DFT results

r²SCAN predicts that Na3Sr2TaO6 (C2/m) has a bulk elastic modulus of 71 GPa.

r²SCAN gives ZrCuGe (I4/mmm) a magnetization M of 0.00 μ_B/atom.

r²SCAN predicts that Ca3Gd9Al13Si7O44N4 (C2) (remark: the magnetic order is undecided) has a max. atomic moment of 6.86 μ_B.

r²SCAN predicts that Ti4Nb4W4Tl3 (I4/mmm) has a ΔH_f of 0.02 eV/atom.

r²SCAN predicts that Li2Y14SnSi15 (Pmm2) has a bulk elastic modulus of 79 GPa.

r²SCAN predicts that Mn3FeCo4 (103) (P4/mmm) has a surface energy σ of 2.49 J m⁻².

Experiment gives TiRh3 (Pm-3m) a density of 10.51 g/cm³. r²SCAN gives L12 TiRh3 a mass per unit volume of 10.62 g/cm3, an energy above the convex hull of competing phases of -58 meV/atom, a cohesive energy E_c of 5.92 eV/atom and an electronic density of states at the Fermi level N(E_F) of 0.83 per eV per atom.

PBEsol predicts that Mg2Zr7C3N6 (P-31m) has a volume of 11.9 Å³ per atom.

band alignment (HSE06, as a correction to r2SCAN+rVV10) gives BiTa6O10(AsO4)5 (001) (P-4) (against: Si) a HSE06 conduction-band discontinuity E_c − E_c(Si) of -3.32 eV, a VBO relative to Si (HSE06, positive for a VBM below that of Si) of 5.25 eV and a minimum band offset relative to silicon (HSE06) of -3.32 eV.

r²SCAN gives double perovskite barium magnesium tungstate (100) a surface energy σ of 1.29 J m⁻².

the study of doping limits (r2SCAN+rVV10, against HSE06's band edges) predicts that Tl3ScIn2Se6 (P-3m1) has an E_C − E_F at the n-type doping limit of -0.01 eV and a Fermi-level limit for hole doping, measured upward from the top of the valence band of -0.82 eV.

r²SCAN gives BaAg2GeS4 (I-42m) an optical dielectric constant calculated with r2SCAN of 6.00.